tetragonal MgTaN2 (space group I41/amd); r²SCAN+SOC; mean atomic volume 10 A^3/atom
monoclinic Ga6N2P3As (space group Cm); r2SCAN meta-GGA; mean atomic volume 17 A^3/atom
NaAlSnPbO6 (space group R3); DFT (PBEsol); mean atomic volume 12 A^3/atom
orthorhombic NbPb2 (space group Fddd); SG4; mean atomic volume 24 A^3/atom
PdSnS4 (space group P-1); rev-vdW-DF2; mean atomic volume 21 A^3/atom
Nb3MoCu2Al6 (space group P3m1); PET-OMat-S (machine-learned potential); mean atomic volume 15 A^3/atom
monoclinic CsK3Li2Sb2 (space group Pm); HSE06 hybrid DFT; mean atomic volume 38 A^3/atom
monoclinic BaSr5O6 (space group C2/m); HSE06 hybrid DFT; mean atomic volume 18 A^3/atom
orthorhombic HfTi2Cu4Si4 (space group Imm2); PET-OMAD-S (machine-learned potential); mean atomic volume 14 A^3/atom
V2Se3 (space group P-1); PET-OMat-S (machine-learned potential) (remark: not the ground state); mean atomic volume 19 A^3/atom
orthorhombic HfTi2Fe3Ir3Ga3 (space group Imm2); DFT (PBEsol); mean atomic volume 13 A^3/atom
orthorhombic Ir4CuPd3 (space group C222); PET-OMat-S (machine-learned potential); mean atomic volume 14 A^3/atom